Simulation summary

Q: What does r²SCAN+rVV10 give for Bi2Rb3As in #15?
A: The number of 4s electrons per arsenic atom in filled states is 1.8, the occupied As 4s band center relative to the Fermi level is -10.37 eV, the number of 4p electrons per arsenic atom in filled states is 3.9 and the occupied As 4p band center relative to the Fermi level is -2.38 eV.

Task: estimate the r2SCAN meta-GGA result for Ni2ScY in #38.
Answer: number of 4d electrons per yttrium atom in filled states 2.3, occupied Y 4d band center relative to the Fermi level -2.11 eV, number of 3d electrons per scandium atom in filled states 1.8, occupied Sc 3d band center relative to the Fermi level -1.83 eV, number of 3d electrons per nickel atom in filled states 8.9 and occupied Ni 3d band center relative to the Fermi level -1.92 eV

Task: estimate the r2SCAN meta-GGA result for PtNaIO6 in #163.
Answer: number of 5d electrons per platinum atom in filled states 7.6, band center ε_5d − E_VBM of occupied Pt states -3.48 eV, number of 5p electrons per iodine atom in filled states 1.5, band center ε_5p − E_VBM of occupied I states -6.77 eV, number of 2p electrons per oxygen atom in filled states 4.9 and band center ε_2p − E_VBM of occupied O states -3.26 eV

Q: What does r2SCAN meta-GGA give for K2ZnSiO4 in Pca21?
A: The number of 3p electrons per potassium atom in filled states is 6.0, the band center ε_3p − E_VBM of occupied K states is -12.07 eV, the number of 3d electrons per zinc atom in filled states is 9.9, the band center ε_3d − E_VBM of occupied Zn states is -3.95 eV, the number of 3p electrons per silicon atom in filled states is 0.9 and the band center ε_3p − E_VBM of occupied Si states is -3.53 eV.

Task: estimate the r2SCAN meta-GGA result for GaRh4Sr2As3 in #115.
Answer: number of 4d electrons per rhodium atom in filled states 8.5, occupied Rh 4d band center relative to the Fermi level -2.74 eV, number of 4s electrons per gallium atom in filled states 1.3, occupied Ga 4s band center relative to the Fermi level -6.79 eV, number of 4p electrons per gallium atom in filled states 2.1 and occupied Ga 4p band center relative to the Fermi level -3.25 eV

Task: estimate the r2SCAN meta-GGA result for Bi2Pd8Te in #12.
Answer: number of 5s electrons per tellurium atom in filled states 1.7, occupied Te 5s band center relative to the Fermi level -12.66 eV, number of 5p electrons per tellurium atom in filled states 3.9 and occupied Te 5p band center relative to the Fermi level -5.29 eV

Q: What does r2SCAN meta-GGA give for PtPd4Ti2 in #12?
A: The number of 3d electrons per titanium atom in filled states is 2.7, the occupied Ti 3d band center relative to the Fermi level is -2.26 eV, the number of 4d electrons per palladium atom in filled states is 9.2, the occupied Pd 4d band center relative to the Fermi level is -3.20 eV, the number of 5d electrons per platinum atom in filled states is 9.0 and the occupied Pt 5d band center relative to the Fermi level is -3.66 eV.

Q: What does r2SCAN meta-GGA give for In3AuAg2Ca3 in #189?
A: The number of 5p electrons per indium atom in filled states is 2.7 and the occupied In 5p band center relative to the Fermi level is -2.30 eV.